First-principles data

When KLi₃Lu₄Si₄O₁₆ (P1) is calculated with r2SCANh, the electronic contribution to the dielectric constant is 2.92, the minimum optical phonon frequency at q = 0 is 43 cm^-1 and the maximum phonon frequency ω_max at Γ (with NAC) is 1083 cm^-1.
We ran r2SCAN on CoNi8 (I4/mmm) and found that its magnetic moment per atom is 0.9 μ_B/atom.
We ran r2SCAN+rVV10 on Sn₄O₃S(101̄1) surface (R3) (remark: may be polar) and found that its surface energy is 0.5 J/m2.
We ran the Bethe-Salpeter equation (on r2SCAN's bands) on NaPTeO₅ (P1̄) and found that its Bethe-Salpeter binding energy Eb of the first singlet exciton is 1.007 eV, its ΔEST is 590.6 meV, its f_osc (first bright exciton, optimal polarization) is 3.9 per nm³, its total oscillator strength of the lowest bright exciton is 1.31 per nm³, its E(first non-dark singlet) − E(S1) is 201 meV and its splitting between the lowest singlet and the lowest bright exciton is 201 meV.
We ran r2SCAN+U on Cs₃Cu₅O₄ (C2/m) (temperature: 300) and found that its r²SCAN+U Boltzmann transport lattice thermal conductivity κ_lat along [001] at room temperature is 0.49 W m⁻¹ K⁻¹.
When Mg₂Al₂Ge₃Te₃O₂₀ (Cmm2) (temperature: 300, grain: 20) is calculated with Boltzmann equation in PET-MAD, on a structure that the potential relaxed and DFT didn't, the MLIP-BTE ⟨κ_lat⟩ at room temperature is 18.62 W m⁻¹ K⁻¹, the MLIP-BTE lattice thermal conductivity κL in the best-conducting direction at room temperature is 18.66 W m⁻¹ K⁻¹, the lowest principal lattice thermal conductivity (LTC) at room temperature from a phonon BTE calculation with a machine learning potential (MLP) is 18.55 W m⁻¹ K⁻¹, the MLIP-based Boltzmann-transport lattice thermal conductivity anisotropy (highest/lowest direction) at room temperature is 1.01, the κL,avg (300 K, isotopically pure, BTE, MLIP) is 19.10 W m⁻¹ K⁻¹ and the mode-averaged relative phonon linewidth ⟨Γ/ω⟩ (MLFF + BTE, 300 K) is 0.85 %.
When Sn₃As₄ (P4̄3m) (temperature: 900, bands: hse06) is calculated with Boltzmann transport with scattering in proportion to the density of states (r2SCAN's bands fitted to HSE06's, with spin-orbit coupling), the Seebeck coefficient α (no doping, 900 K, 1/τ ∝ DOS) is -554 μV K⁻¹.
We ran r2SCAN on MnFeSi₂ (P2₁) and found that its maximum atomic magnetic moment μ_max is 1.99 Bohr magnetons, its μ_0M_s is 0.81 T and its abs(P(EF)) is 68 %.
We ran HSE06 on Mg₂Pb (P4₂/mnm) and found that its formation energy from the elements is 0.1 eV per atom. Measurements on Mg2Pb (Fm-3m) find a formation enthalpy of -52.72 kJ/mol.
We ran r2SCAN on Ca₃Al₂Sb₄(100) surface (C2/c) and found that its surface energy is 0.5 J/m2.
When Ba2SrC6F5 (P3m1) is calculated with r2SCAN, the magnetic moment per atom is 0.0 μ_B/atom.
When 1T-TaSe₂ is calculated with optB86b-vdW, the density ρ is 8.60 g/cm^3, the ΔE vs. competing phases is 19 meV/atom and the DOS(EF) is 0.52 per eV per atom. In the lab, it shows a density of 8.569 g/cm³ (1T).